First-principles data

compound  space group  case  method  remark  result
Pb2ZrTiO6  P4mm  -1% biaxial strain in the (001) plane  DFT-HSE06  doubtful: it includes the strain energy of another functional's geometry  energy relative to the unstrained cell 0.793 meV/atom
Mn2FeNi3  Pmmm  +6.75% [010]/[100] shear strain  MEAM (force field)  doubtful: it relaxed to a cell whose proportions differ from the given one's by over 8%  energy relative to the unstrained cell 13.64 meV/atom; shear stress 5.541 GPa
Ag3Cu3Sn2  Amm2  +0.5% uniaxial strain along [010]  SevenNet-0 (machine-learned potential)  -  energy relative to the unstrained cell 0.047 meV/atom; uniaxial stress, positive in tension 0.175 GPa
Zr3Ta3Ga4  Amm2  +1.6% biaxial strain in the (001) plane  PET-OMat-S (machine-learned potential)  -  energy relative to the unstrained cell 7.423 meV/atom; mean in-plane stress, positive in tension 3.905 GPa
gallium  Cmce  +2.4% strain along the [010] axis, no transverse cell relaxation  DFT-PBEsol  doubtful  energy relative to the unstrained cell 4.324 meV/atom
paraelectric cesium dihydrogen phosphate  -  -1.5% uniaxial strain parallel to [001]  DFT-r2SCAN  -  energy relative to the unstrained cell 0.342 meV/atom; uniaxial stress, positive in tension -0.506 GPa
rock-salt titanium carbide  Fm-3m  +1.5% (001) biaxial strain, out-of-plane dimension fixed  GFN1-xTB (tight binding)  -  energy relative to the unstrained cell 8.496 meV/atom; mean in-plane stress, positive in tension 8.715 GPa
Sr2RuNbO6  P4/mmm  +3% (001) biaxial strain, out-of-plane dimension fixed  MACE-MPA-0 (machine-learned potential)  -  energy relative to the unstrained cell 25.48 meV/atom; mean in-plane stress, positive in tension 9.514 GPa
In2PAs  I-42d  +1.5% uniaxial strain along [001], other dimensions held  PET-MAD-S 1.6 (machine-learned potential)  -  energy relative to the unstrained cell 1.760 meV/atom; uniaxial stress, positive in tension 1.302 GPa
HZO  Pmmn  +2% uniaxial strain parallel to [010]  DFT-PBE  -  energy relative to the unstrained cell 2.824 meV/atom; uniaxial stress, positive in tension 4.071 GPa
Ge3Si  P-6m2  +2% strain along the [0001] axis, no transverse cell relaxation  Tersoff (force field)  -  energy relative to the unstrained cell 4.572 meV/atom; uniaxial stress, positive in tension 3.277 GPa
Hf4Ni7Ge6  Im-3m  +1.6% strain along the [001] axis, no transverse cell relaxation  MACE-MPA-0 (machine-learned potential)  -  energy relative to the unstrained cell 2.966 meV/atom; uniaxial stress, positive in tension 4.017 GPa